r²SCAN+rVV10 gives trigonal AgTlP2S6 [P-31c] a calculated E_gap of 0.47 eV.